Calculated properties

AgAlCo₂ (No. 123) was studied in DFT (r2SCAN), where its net spin moment equals 0.69 μB/atom.